DFT results

* monoclinic manganese carbonate (MnCO3) (P2/c, No. 13): r²SCAN+U avg. on-site spring constant k of Mn 130 N/m, avg. on-site spring constant k of C 896 N/m, avg. on-site spring constant k of O 397 N/m
* monoclinic scandium oxyfluoride (ScOF) (P2_1/c, No. 14), conduction electrons: r²SCAN+SOC (remark: The electrons are so heavy that they may hop rather than move in bands, which the calculation assumes) max. power factor/τ (T = 300 K) 17 ×10¹⁰ W/(m K² s), max. power factor/τ (T = 600 K) 22 ×10¹⁰ W/(m K² s), max. power factor/τ (T = 900 K) 22 ×10¹⁰ W/(m K² s)
* orthorhombic lead gallium oxide (PbGa2O4) (Ama2, No. 40): DFT-r2SCAN static εr 18.3
* orthorhombic magnesium zinc oxide (Mg2ZnO3) (Cmc2_1, No. 36): DFT-r2SCAN (remark: signs depend on the cell's orientation) linear electrooptic coefficient r33 (ionic term) 1.60 pm/V, linear electrooptic coefficient r13 (ionic term) -0.79 pm/V, linear electrooptic coefficient r23 (ionic term) -0.77 pm/V, linear electrooptic coefficient r51 (ionic term) -0.54 pm/V, linear electrooptic coefficient r42 (ionic term) -0.50 pm/V
* In2AlSb3 (I-4m2), holes: HSE06+SOC Seebeck coefficient at 600 K and a carrier concentration of 1e+18 cm⁻³ 497 μV K⁻¹, Seebeck coefficient at 600 K and a carrier concentration of 1e+19 cm⁻³ 306 μV K⁻¹, Seebeck coefficient at 600 K and a carrier concentration of 1e+20 cm⁻³ 142 μV K⁻¹
* tetragonal rhodium niobium oxide (RhNbO4) (I4_1md, No. 109), calculated at 300 K: DFT-r2SCAN cubic anharmonic force as a percentage of the harmonic force at classical thermal displacements 14, four-phonon percentage of the total scattering rate of heat-carrying phonons 7, coherence contribution to lattice thermal conductivity in percent 5
* Al3Sn(BO3)4 (R32): DFT-r2SCAN atomic volume 9.0 Å^3/atom
* monoclinic GeSiS3 (P2_1/c, No. 14): r²SCAN+rVV10 pressure coefficient of the highest-frequency mode 0.4 cm-1/GPa, mode Grüneisen parameter γ(ω_max) 0.01, smallest Gruneisen parameter of phonon modes at 50 cm-1 and above -0.55, bulk modulus 18 GPa